{"formula": "Im-3m Na(110) on Fm-3m SrF2(110), fit 2", "xc": "r²SCAN+rVV10", "shortest distance across [Å]": 2.34, "interface dipole [eV]": 1.81}
{"formula": "cubic ruthenium aluminide (100) deposited on trigonal SrZn2P2 (0001), lattice match 2", "xc": "r²SCAN+rVV10", "shortest distance across [Å]": 2.36, "interface dipole [eV]": 0.412}
{"formula": "hexagonal LaRh6Sb4", "sg": "P-6m2", "xc": "r²SCAN+rVV10", "shear modulus [GPa]": 53, "Young's modulus [GPa]": 143}
{"formula": "orthorhombic magnesium germanium nitride", "sg": "Pna21", "xc": "r²SCAN", "electronic permittivity by r2SCAN": 4.63}
{"formula": "orthorhombic iron diphosphide (101) deposited on rhombohedral NaInSe2 (10-14)", "xc": "r²SCAN+rVV10", "work of separation [J/m²]": 1.07, "shortest distance across [Å]": 2.55, "interface dipole [eV]": 0.674}
{"formula": "rhombohedral yttrium oxyfluoride (0001) deposited on rhombohedral calcium carbonate (0001)", "xc": "r²SCAN+rVV10", "work of separation [J/m²]": 0.673, "shortest distance across [Å]": 2.18, "interface dipole [eV]": -0.147}
{"formula": "tetragonal dimolybdenum nitride (101) deposited on monoclinic gallium telluride (20-1)", "xc": "r²SCAN+rVV10", "shortest distance across [Å]": 2.58, "interface dipole [eV]": -0.504}
{"formula": "SnO on BiOI", "xc": "r²SCAN+rVV10 with HSE06 band edges", "remark": "this method failed a lab check: barrier for holes", "hole barrier from the lower sheet into the upper [eV]": -0.684}
{"formula": "I-42d AgGaS2(101) on P4mm BaTiO3(110), fit 2", "xc": "r²SCAN+rVV10 with HSE06 band edges", "valence offset (film less substrate) [eV]": 1.36, "conduction offset (film less substrate) [eV]": 0.345}
{"formula": "cubic lithium selenide (110) deposited on cubic barium stannate (100), lattice match 2", "xc": "r²SCAN+rVV10", "work of separation [J/m²]": 1.28, "shortest distance across [Å]": 2.01, "interface dipole [eV]": 0.588}
{"formula": "cubic barium oxide (100) deposited on tetragonal copper indium sulfide (101)", "xc": "r²SCAN+rVV10", "work of separation [J/m²]": 0.595, "shortest distance across [Å]": 2.03, "interface dipole [eV]": -1.72}
{"formula": "cubic VFeSb (110) surface", "xc": "r²SCAN", "work function [eV]": 4.51}
{"formula": "orthorhombic Sr3GeO (010) with a monoclinic lanthanum oxyorthosilicate (100) overlayer, lattice match 2", "xc": "r²SCAN+rVV10 with HSE06 band edges", "valence offset (film less substrate) [eV]": -4.39, "conduction offset (film less substrate) [eV]": 1.20}
{"formula": "P-6m2 NbN(10-10) on Im-3 IrP3(100)", "xc": "r²SCAN+rVV10 with HSE06 band edges", "remark": "this method failed a lab check: a barrier's change between two metals on one substrate", "electron barrier [eV]": 0.607, "hole barrier [eV]": 0.0886}
{"formula": "P63/mmc Mg(10-10) on I4/mmm TiH2(101)", "xc": "r²SCAN+rVV10", "work of separation [J/m²]": 1.65, "shortest distance across [Å]": 1.96, "contact potential [eV]": -0.488}
{"formula": "vertical scandium oxybromide/tin monosulfide heterostructure of monolayers", "xc": "r²SCAN+rVV10 with HSE06 band edges", "remark": "this method failed a lab check: barrier for holes", "hole barrier from the lower sheet into the upper [eV]": 3.05}
{"formula": "tetragonal tin (110) deposited on CuAl2-type iron distannide (101)", "xc": "r²SCAN+rVV10", "work of separation [J/m²]": 1.39, "shortest distance across [Å]": 2.67, "contact potential [eV]": 0.209}
{"formula": "orthorhombic diniobium carbide (100) deposited on trigonal tantalum hemicarbide (10-10)", "xc": "r²SCAN+rVV10", "work of separation [J/m²]": 7.87, "shortest distance across [Å]": 2.18, "contact potential [eV]": -0.386}
{"formula": "monoclinic potassium yttrium carbonate (KY(CO3)2)", "sg": "C2/c", "xc": "r²SCAN", "work of adhesion to Al(001) by r2SCAN [J/m²]": 0.25, "energy of the interface with Al(001) by r2SCAN [J/m²]": 1.32, "wetting ratio with Al(001) by r2SCAN": 0.12}
{"formula": "vertical lead(II) oxide/titanium nitride bromide heterostructure of monolayers", "xc": "r²SCAN+rVV10 with HSE06 band edges", "remark": "unreliable, as it has next to no gap; this method failed a lab check: barrier for holes", "hole barrier from the lower sheet into the upper [eV]": -0.678}
{"formula": "Ag(111) on Ti-ended Ti3AlC2(0001) (312 MAX structure)", "xc": "r²SCAN+rVV10", "work of separation [J/m²]": 3.23, "work of adhesion (at most twice the metal's surface energy) [J/m²]": 2.48, "contact angle [degrees]": 0, "spacing [Å]": 2.44}
{"formula": "body-centered cubic molybdenum (100) contact to tetragonal Sr4As2O (001), lattice match 2", "xc": "r²SCAN+rVV10 with HSE06 band edges", "remark": "this method failed a lab check: a barrier's change between two metals on one substrate", "electron barrier [eV]": 0.140, "hole barrier [eV]": 1.61}
{"formula": "tetragonal nickel fluoride (100) deposited on hexagonal molybdenum ditelluride (0001)", "xc": "r²SCAN+rVV10", "work of separation [J/m²]": 0.319, "shortest distance across [Å]": 3.28, "interface dipole [eV]": 0.459}
{"formula": "R-3 CrI3(0001) on R-3m RbLuSe2(0001)", "xc": "r²SCAN+rVV10", "work of separation [J/m²]": 0.391, "shortest distance across [Å]": 3.68, "interface dipole [eV]": 3.49}
{"formula": "scandium–aluminum phosphide (110) interface", "xc": "r²SCAN", "interface energy [J/m²]": -1.42}
{"formula": "211 MAX phase Ta2AlC", "xc": "r²SCAN", "calculated band gap [eV]": 0.00, "expt.": "band gap 0 eV (211 MAX phase, a metal, no gap)"}
{"formula": "Cd3Ti/a-HfO2", "xc": "r²SCAN", "remark": "a learned potential made the glass; this method failed a lab check: effective work function on HfO₂", "effective work function [eV]": 3.57}
{"formula": "I4/mcm CoSn2(100) on I-42d CuAlSe2(101)", "xc": "r²SCAN+rVV10 with HSE06 band edges", "remark": "this method failed a lab check: a barrier's change between two metals on one substrate", "electron barrier [eV]": 1.13, "hole barrier [eV]": 1.18}
{"formula": "cubic silicon (100) with a rhombohedral MgAl2Se4 (0001) overlayer, lattice match 3", "xc": "r²SCAN+rVV10 with HSE06 band edges", "valence offset (film less substrate) [eV]": -0.329, "conduction offset (film less substrate) [eV]": 0.513}
{"formula": "cubic perovskite strontium manganite", "xc": "r²SCAN", "density [g/cm³]": 5.81, "energy above competing phases [meV/atom]": 38, "cohesive energy [eV/atom]": 5.30}
{"formula": "CsCl-type TbMg (100) contact to tetragonal zinc thiogallate (100)", "xc": "r²SCAN+rVV10 with HSE06 band edges", "remark": "this method failed a lab check: a barrier's change between two metals on one substrate; 4f levels left out", "electron barrier [eV]": 1.22, "hole barrier [eV]": 2.35}
{"formula": "Fm-3m Au(100) on P63/mmc CuScO2(11-20), fit 2", "xc": "r²SCAN+rVV10", "shortest distance across [Å]": 2.51, "interface dipole [eV]": 1.29}